Computed values

CaAu2GeS2Se2 in C2 / HSE06+D3 / shortest distance from Au to its first shell of neighbours 2.316 Å / longest distance from Au to its first shell of neighbours 2.433 Å
AuRhO2 in R-3m, +5.4% shear strain between [1-100] and [0001] / HSE06 (remark: doubtful: two programs disagree under PBEsol) / shortest distance from Au to its first shell of neighbours 2.059 Å / longest distance from Au to its first shell of neighbours 2.059 Å
Ca2Au2Ga3Al in Cm / r2SCAN / shortest distance from Au to its first shell of neighbours 2.641 Å / longest distance from Au to its first shell of neighbours 3.128 Å
AuAg2Te2 in C2/m / PBEsol / shortest distance from Au to its first shell of neighbours 2.705 Å / longest distance from Au to its first shell of neighbours 3.006 Å
Au3La2Pd2 in C2/m / r2SCAN / shortest distance from Au to its first shell of neighbours 2.800 Å / longest distance from Au to its first shell of neighbours 3.304 Å
AuPTe in Cm / PBEsol / shortest distance from Au to its first shell of neighbours 2.453 Å / longest distance from Au to its first shell of neighbours 3.124 Å
Ag10AuPt in Cm / r2SCAN / shortest distance from Au to its first shell of neighbours 2.873 Å / longest distance from Au to its first shell of neighbours 2.906 Å
AuBr4Cl2CuRb2 in I4/mmm, pressure: 0.5 GPa / HSE06 (remark: doubtful: two programs disagree under PBEsol) / shortest distance from Au to its first shell of neighbours 2.459 Å / longest distance from Au to its first shell of neighbours 2.459 Å